Calculated properties

When a parallel bilayer of WSi2N4 with its upper layer shifted 1/6 of the cell's long diagonal from AbBcBbA AbBcBbA stacking (sites lettered from the bottom, anions in capitals, AbBcBbA BcCaCcB is at 1/3) is calculated with r2SCAN+rVV10 (remark: not checked against measurements), the energy relative to AbBcBbA BcCaCcB stacking is 38.24 meV per unit cell, the interlayer distance between facing atomic planes is 3.254 angstrom and the dipole potential step (upper vacuum relative to lower vacuum) is 26.7 mV.